DFT results

triclinic Li<sub>8</sub>BC<sub>7</sub> (space group P-1), middle pair
functional: r²SCAN
shortest distance between the two B atoms: 1.628 Å